HfZrPt2Pd4 (P4/mmm) / vdW-DF3-opt2 (remark: doubtful: the average over energy may be far from the value at the Fermi level itself, and can even change the other way) / density of states within about 0.2 eV of the Fermi energy: 0.299 states/eV per atom
Ba2RuCoO6 (Fm-3m) / DFT (PBEsol) / bulk modulus K: 158 GPa